1. Cs3Cu6O8 [P2/m]: r2SCAN E_form -0.92 eV per atom
2. La2Ni2I [P63/mmc]: r2SCAN+rVV10 E_form -0.76 eV per atom
3. gadolinium aluminate [No. 167]: r2SCAN E_form -3.57 eV per atom; vs expt.: GdAlO3 (perovskite, Pnma): formation enthalpy -1785 kJ/mol (298 K)
4. CsTlY2S4 [P2/m]: HSEsol E_form -1.86 eV per atom